Calculated properties

With r²SCAN, we obtain for B diffusion along the Σ17 (530)[001] symmetric tilt grain boundary in bcc W (remark: this method missed its lab check) a segregation energy from the W lattice interior, most stable bulk site as reference (negative = stable segregation) of -3.97 eV.